Calculations on an Al self-interstitial (Al_i) in Al2La in Fd-3m with RPBE (remark: not checked against measurements) yield an effective E_f of the defect in stoichiometric material at 300 °C of 2.84 eV.

With HSE06, we obtain for an O vacancy near the interface of La-doped HfO2/SiO2 on Si(001) (0.2 Å into the amorphous HfO2 from interface 2, the first interface of SiO2 with HfO2, total charge 0, reaction: the O vacancy + H2 → 2 H on its cations) (remark: one path at one site in one model; the bonds that change differ from those named; not checked against measurements) an initial-state energy, EIS, with the lone neutral site and H2 in the gas phase as the energy zero of 0.69 eV, a ΔETS vs. neutral site + H2(g) of 0.98 eV and an energy of the final state with respect to the neutral site plus free H2 of 0.31 eV.

With r2SCAN with semicore states, we obtain for an O atom (bonded to 2 Ga and 1 Zn at 1.85 to 2.04 Å) in amorphous ternary oxide containing gallium and zinc in a mole ratio of 5 to 1 (quenched sample no. 1, free of defects) (remark: such values missed their lab check; a learned potential made the glass) a ¹⁷O C_Q of 5.10 MHz.

Calculations on one N atom replacing one O atom in amorphous In-Ga-Zn oxide (In:Ga:Zn atomic ratio 3:1:1) (O site, originally CN = 4 with r(O–In) = 2.12, 2.24, 2.34, 2.37 Å) with r2SCAN (remark: a learned potential made the glass; not checked against measurements, and a related check on crystals missed; one site in one model; includes a lasting rearrangement of the glass) yield a (+/−) level relative to the valence band maximum of 0.87 eV.

With r2SCAN+rVV10, we obtain for the etch step *AuF2 + *F → AuF3(g) (the Au is an adatom, and takes F from the terrace) on Au(111) at a terrace loading of 3.4 F/nm² (surface area of 1.16 nm² per cell) (remark: not checked against measurements) a net reaction energy after product desorption of 3.47 eV, an E_rxn to the adsorbed product state of 0.64 eV and a product desorption energy of 2.82 eV.

Calculations on ZrO2:Nd (Pca2₁, 6.25% cation-site substitution, 1.56% of O sites vacant for charge balance) (Zr30Nd2O63 SQS (one configuration), (001) film, in-plane strain +2% biaxial, single domain, long axis labelled 1, polarization axis labelled 3 with its sense taken from the fluorite parent) with LDA (remark: not checked against measurements) yield a piezoelectric stress coefficient e33 of -2.29 C m⁻², a piezoelectric stress coefficient e31 of -2.03 C m⁻², a piezoelectric stress coefficient e32 of -1.90 C m⁻², a piezoelectric stress coefficient e15 of -0.41 C m⁻² and a piezoelectric stress coefficient e24 of 0.59 C m⁻².

With PBEsol, we obtain for Fe_i migration in diamond cubic Si (path: the lowest for long-range travel, charge 0) a migration barrier Em of 0.78 eV.

Calculations on N(CH3)3 loss from AlH3(N(CH3)3)* to give AlH3* + N(CH3)3* on molybdenum (110) with harmonic transition-state theory on RPBE//rev-vdW-DF2 (remark: the barrier may be too low, as DFT didn't follow the whole path; it probably has a faster way to split) yield a lg(k_fwd/s⁻¹) at 200 °C of -2.0, a lg(k_fwd/s⁻¹) at 300 °C of 0.6, a lg(k_fwd/s⁻¹) at 400 °C of 2.4, a log₁₀(k_−1/s⁻¹), reverse step, per site with θ = 1 for each reacting adsorbate, T = 300 °C of 7.0 and a base-10 logarithm of the reactive sticking coefficient at 300 °C of 0.0.

Calculations on the reaction Si-N + HCl → Si-Cl + H-N of one molecule with one Si-N bond in amorphous Si3N4 (mean over 3 typical bonds) with PBE0-D3(BJ) on r2SCAN+rVV10 geometries (remark: the same calculation in r2SCAN+rVV10 missed its lab check on reaction energies; a learned potential made the glass; many such bonds gave no path; at some sites the attacked bond doesn't fully break) yield a reaction energy ΔE referenced to the isolated molecule and the bare glass, negative if favorable of 1.72 eV.

With r2SCAN+rVV10//rev-vdW-DF2, we obtain for WAl5 in P6_322 a formation enthalpy at 298 K including harmonic vibrational contributions of -0.170 eV atom⁻¹.

With harmonic transition-state theory on RPBE//rev-vdW-DF2, we obtain for the reaction Rh(C2H4)(Cp)* → Rh(C2H4)* + (Cp)* on Rh(111) (remark: DFT didn't follow the whole path) a lg(k_fwd/s⁻¹) at 200 °C of 12.4, a lg(k_fwd/s⁻¹) at 300 °C of 12.5, a lg(k_fwd/s⁻¹) at 400 °C of 12.6 and a log₁₀(k_−1/s⁻¹), reverse step, per site with θ = 1 for each reacting adsorbate, T = 300 °C of 5.8.

With LDA, we obtain for ZrO2:Zn (Pca2₁, 3.12% cation-site substitution, 1.56% of O sites vacant for charge balance) ((001)-oriented film at 0% biaxial strain, single Zr31ZnO63 special quasirandom structure) (remark: not checked against measurements) an a-axis length of 5.206 Å, a cell length b of 5.014 Å and a unit-cell dimension along the c axis of 5.043 Å.

With transition-state theory on rev-vdW-DF2//r2SCAN+rVV10, we obtain for the reaction MoCl5 → MoCl4* + Cl* at a full inhibitor layer of 1-hexyne (bound by BuCCH → C6H9* + ½ H2; 5.6 per nm²) on bare TiN(100) surface (10 Pa gas pressure, 1.78 nm² cell) (remark: not checked against measurements; from a constrained structure, not a true saddle; the adsorbed precursor is ionized, so this holds only at about one per cell; the inhibitors move aside, over an unknown barrier; the rate leaves out the wait in a deeper state, so may be far too fast; the top may be a constrained point on the way into the layer; with estimated vibrations) a log10 of the site-normalized net reaction rate in s⁻¹ at 250 °C, with competing channels neglected of -4.7, a log10 of the site-normalized net reaction rate in s⁻¹ at 400 °C, with competing channels neglected of -3.9 and a log10 of the site-normalized net reaction rate in s⁻¹ at 550 °C, with competing channels neglected of -3.3.

Calculations on the reaction Ge2H6(g) → GeH3* + GeH3* (dissociative adsorption; GeH3 goes to the Ga atom and GeH3 to the Si atom) at the two atoms of one dimer (bare Si and bare Ga) on otherwise H-covered Si(001)-2×1 (2.36 nm² cell) with transition-state theory on rev-vdW-DF2//r2SCAN+rVV10 (remark: r2SCAN+rVV10 missed its lab check on barriers) yield a log10 of the rate constant in s⁻¹ from the adsorbed state at 800 °C of 10.4 and a log10 of the rate constant in s⁻¹ from the adsorbed state at 1000 °C of 10.8.

Calculations on the [Bi(NH3)5(H2O)2]³⁺ complex in water (distorted pentagonal bipyramidal, singlet) with B3LYP-D4/C-PCM with no outer waters yield an O–H bond length for the most positively charged H of 0.970 Å, a ZPE of 621.3 kJ/mol and a Bi coordination number of 7.

Calculations on an In atom (neighbours O at 2.07, 2.08, 2.16 and 2.18 Å; nearest metal In at 3.15 Å; 1.9 Å from the defect) at an O vacancy (charge +1; the missing O was bonded to 2 In and 1 Ga; nearest metals In at 1.9 Å, In at 2.0 Å, Ga at 2.1 Å, Ga at 2.9 Å and In at 3.5 Å) in low-density a-InGaZnO4 model with ρ = 5.24 g·cm⁻³ with HSE06 on r2SCAN geometries (remark: a learned potential made the glass; this form is never the stable one in HSE06) yield a s-projected atomic spin population (PAW sphere) of 0.041 electrons, a spin-up minus spin-down p occupancy of the atom's PAW sphere of 0.047 electrons and a d-orbital spin population in the atom's PAW sphere of 0.016 electrons.

Calculations on tetragonal (P4mm) KNbO3(001) sandwiched between short-circuited Ag(001) electrodes (17 cation planes thick, ending in KO, fcc Ag strained to fit the film, abrupt single-domain model, planes counted from the interface that the polarization points away from) with r2SCAN+rVV10 (remark: not checked against measurements) yield a Bader charge averaged over the cations in cation plane 1 of 0.80 e, a Bader charge averaged over the cations in cation plane 2 of 2.85 e, a Bader charge averaged over the cations in cation plane 3 of 0.83 e, a Bader charge averaged over the cations in cation plane 4 of 2.87 e, a Bader charge averaged over the cations in cation plane 5 of 0.83 e and a Bader charge averaged over the cations in cation plane 6 of 2.87 e.

With r2SCAN+rVV10, we obtain for EtSH adsorbed on bare wurtzite ZnO(10-10) (associative (non-dissociative) adsorption at 0.75 nm⁻²) (remark: not checked against measurements; at best metastable, as a reacted form is lower in r2SCAN+rVV10) an E_ads (negative for stable adsorption) of -1.25 eV.

With RPA+rSE@PBEsol//r2SCAN+rVV10, we obtain for HF adsorbate on non-crystalline HfO2 with an areal density of 6.7 OH groups per nm² (associative (non-dissociative) adsorption at 0.84 nm⁻²) (remark: not checked against measurements; partly dissociated, with a bond stretched by over 18%; one small patch, and a learned potential made the glass; at best metastable, as a reacted form is lower in r2SCAN+rVV10) an E_ads (negative for stable adsorption) of -0.85 eV.

Calculations on an isolated pair of neutral Zn and Te atoms (lowest electronic state found, spin-unrestricted) with scalar-relativistic r2SCAN yield a difference between the numbers of majority- and minority-spin electrons at 0.9 Å of 0.00, a difference between the numbers of majority- and minority-spin electrons at 1 Å of 0.00, a difference between the numbers of majority- and minority-spin electrons at 1.1 Å of 0.00, a difference between the numbers of majority- and minority-spin electrons at 1.2 Å of 0.00, a difference between the numbers of majority- and minority-spin electrons at 1.3 Å of 0.00 and a difference between the numbers of majority- and minority-spin electrons at 1.4 Å of 0.00.

With rev-vdW-DF2, we obtain for the reaction SiC* → C* + Si* on Al/Rh-terminated RhAl(110) (remark: not checked against measurements) an energy of reaction with all species adsorbed separately of 0.34 eV.

Calculations on atomic H adsorbed on amorphous SiO2 with 4.1 OH per nm² (coverage 0.69 per nm²) with r2SCAN+rVV10 (remark: one small patch, and a learned potential made the glass; the surface is metastable, as it has a lower form) yield an adsorption-induced deformation energy of the surface of 0.00 eV, an interaction energy of adsorbate and substrate frozen in their adsorbed geometries of -0.11 eV, an E_ads,nl (nonlocal dispersion part of the adsorption energy) of -0.05 eV, a zero-point energy change upon adsorption (ΔZPE) of 0.03 eV and a maximum adsorbate vibrational wavenumber (harmonic approximation) of 253 cm-1.

Calculations on the bimolecular oxidative-addition reaction between PtCl2(CO)(g) and N2H4(g) producing Pt(NH2)2Cl2(CO)(g) with CCSD(T)//ωB97X-D3(BJ) (remark: the same calculation in ωB97M-V missed its lab check on transition metals' reaction enthalpies) yield a ΔH of reaction at 298 K of -51.8 kJ/mol.

Calculations on an unsupported (110) nanosheet comprising 6 cationic layers of t-ZrO2 (P42/nmc) (planes indexed using lattice constants 3.6, 3.6, 5.2 Å, after adsorption of 1 HCl on each face of the 26 Å² cell) with one-shot HSE06 on r2SCAN+rVV10 orbitals and geometries (remark: not checked against measurements; the film left that phase as it relaxed, and what it became depends on the search) yield a surface excess energy per unit area relative to the parent crystal and gaseous HCl at 0 K, averaged over both sides of 0.159 J/m^2, an energy measured from the monoclinic (P21/c) bulk and a reservoir of free HCl at 0 K of 140.4 meV per cation and an average adsorption energy E_ads per HCl molecule, referenced to the clean slab (negative if favourable) of -2.685 eV.